Simulation summary

Q: What does DFT (PBE) give for a 2D sheet of TiSnSSe3 (-1% uniaxial strain along a shortest lattice vector)?
A: The softest optical mode frequency at q = 0 (negative if unstable) is 51.45 1/cm.

Task: estimate the DFT (PBE) result for Zr2Nb6C3N5 (space group P3m1) (+1.5% biaxial strain in the (0001) plane).
Answer: average DOS within approximately ±0.4 eV of the Fermi level 0.538 states/eV per atom, total energy per atom referenced to zero strain 7.006 meV atom⁻¹ and half-trace of the in-plane stress tensor (compression negative) 5.814 GPa

Task: estimate the DFT (PBEsol) result for L12 MnPd3 (space group Pm-3m).
Answer: mass per unit volume 10.85 g/cc, ⟨dNN⟩ 2.725 Å, lattice parameter a 3.854 Å and mean Pd-site bond distance (CN = 12) 2.725 Å

Task: estimate the PET-OMat-S (machine-learned potential) result for In2GaP3 (space group P3m1).
Answer: atomic volume 24.6 A^3/atom